Computed values

Cu2 Te3 (P-3m1, #164), spin polarisation off by r2SCAN+rVV10 -> volume 23.3 Å³/atom
In2NbO5 (Cmm2) by r2SCAN -> energy of formation -2.15 eV/atom
MnAl3Ge (P1) by r2SCAN (remark: the magnetic order is undecided) -> net moment 0.14 μB/atom
Au3 K1 Te2 (P-3m1, #164) by r2SCAN+rVV10 -> theoretical band gap 0.93 eV
Ba1 Bi2 Cd1 In1 (R-3m, #166) by r2SCAN -> bulk modulus 34 GPa
Be23 N22 Si5 (Pmm2, #25) by diffusion Monte Carlo on cohesion (with LDA's fixed nodes) -> cohesive energy by diffusion Monte Carlo 5.40 eV per atom
B1 In1 Mn1 O5 (P-1, #2) by r2SCAN+U -> energy of formation -2.12 eV/atom
Ag2Hg3Se4 (P-43m) by r2SCAN+rVV10 -> shear modulus 9 GPa, Young's modulus 27 GPa
AgCu2AsS4 (Pmn21) by r2SCAN+rVV10 -> density 4.74 g/cm³, energy above competing phases 27 meV/atom, cohesive energy 3.59 eV/atom
Au2 O5 Ru1 (Cmmm, #65) by r2SCAN -> net moment 0.00 μB/atom
Mn2RhH4Br (P-4m2) by HSE06 -> theoretical band gap 1.20 eV
Hf3P4 (P63mc) by r2SCAN+rVV10 -> density 8.25 g/cm³, energy above competing phases 129 meV/atom, cohesive energy 6.04 eV/atom, states at Fermi level 0.36 per eV per atom